{"formula": "Al1 In4 P2 Sb3", "sg": "Cm", "xc": "HSE12s", "remark": "doubtful: it includes the strain energy of another functional's geometry", "ΔH_mix relative to In5P2Sb3 (Imm2) and Al5P2Sb3 (Imm2) [meV atom⁻¹]": 13.37}